cubic Y2O3 (Ia-3, cubic), migration of the Fe interstitial, path: the lowest for long-range travel, charge +3; r2SCAN (remark: the supercell may bias an open shell's anisotropy; not checked against measurements); migration barrier at a hydrostatic volume change of -1.5% 1.342 eV; migration barrier at a hydrostatic volume change of +1.5% 1.405 eV; migration barrier at -2% biaxial strain in the (001) plane in the most favourable orientation 1.262 eV; migration barrier at +2% biaxial strain in the (001) plane in the most favourable orientation 1.315 eV; migration barrier at -1% strain under uniaxial stress along [110] in the most favourable orientation 1.319 eV; migration barrier at +1% strain under uniaxial stress along [110] in the most favourable orientation 1.344 eV
rhombohedral perovskite LaAlO3, migration of the Mn interstitial, path: the lowest for long-range travel along one line, charge 0; r2SCAN (remark: rough, as the host's stress is far from linear; a rival form or path lies close; the supercell may bias an open shell's anisotropy; not checked against measurements); migration barrier at a hydrostatic volume change of -1.5% 2.322 eV; migration barrier at a hydrostatic volume change of +1.5% 2.148 eV; migration barrier at +2% biaxial strain in the (001) plane 1.817 eV; migration barrier at +1% strain under uniaxial stress along [100] in the most favourable orientation 2.015 eV
ZrSiO4 (I41/amd, tetragonal), migration of the Ga interstitial, path: the lowest for long-range travel along one line, charge +3; r2SCAN (remark: not checked against measurements); migration barrier at a hydrostatic volume change of -1.5% 0.323 eV; migration barrier at a hydrostatic volume change of +1.5% 0.250 eV; migration barrier at -2% biaxial strain in the (001) plane 0.403 eV; migration barrier at +2% biaxial strain in the (001) plane 0.180 eV; migration barrier at -1% strain under uniaxial stress along [100] in the most favourable orientation 0.365 eV; migration barrier at +1% strain under uniaxial stress along [100] in the most favourable orientation 0.313 eV
zinc blende GaP (F-43m, cubic), migration of the Sb interstitial, path: the lowest for long-range travel, charge -1; r2SCAN (remark: a rival form or path lies close; not checked against measurements); migration barrier at a hydrostatic volume change of -1.5% 1.771 eV; migration barrier at a hydrostatic volume change of +1.5% 1.812 eV; migration barrier at -2% biaxial strain in the (001) plane in the most favourable orientation 1.780 eV; migration barrier at +2% biaxial strain in the (001) plane in the most favourable orientation 1.834 eV; migration barrier at -1% strain under uniaxial stress along [110] in the most favourable orientation 1.709 eV; migration barrier at +1% strain under uniaxial stress along [110] in the most favourable orientation 1.806 eV
fluorite CaF2, V_Ca-mediated Cd_Ca diffusion, path: the lowest for long-range travel, charge -2; r2SCAN (remark: a rival form or path lies close; not checked against measurements); migration barrier at a hydrostatic volume change of -1.5% 2.241 eV; migration barrier at a hydrostatic volume change of +1.5% 2.065 eV; migration barrier at -2% biaxial strain in the (001) plane in the most favourable orientation 2.098 eV; migration barrier at +2% biaxial strain in the (001) plane in the most favourable orientation 1.833 eV; migration barrier at -1% strain under uniaxial stress along [110] in the most favourable orientation 2.086 eV; migration barrier at +1% strain under uniaxial stress along [110] in the most favourable orientation 2.094 eV
face-centered cubic Ag, V_Ag-mediated Cr_Ag diffusion, path: the lowest for long-range travel; PBEsol (remark: a rival form or path lies close; this method missed its lab check); migration barrier at a hydrostatic volume change of -1.5% 0.842 eV; migration barrier at a hydrostatic volume change of +1.5% 0.779 eV; migration barrier at -2% biaxial strain in the (111) plane in the most favourable orientation 0.846 eV; migration barrier at +2% biaxial strain in the (111) plane in the most favourable orientation 0.726 eV; migration barrier at -1% strain under uniaxial stress along [100] in the most favourable orientation 0.785 eV; migration barrier at +1% strain under uniaxial stress along [100] in the most favourable orientation 0.753 eV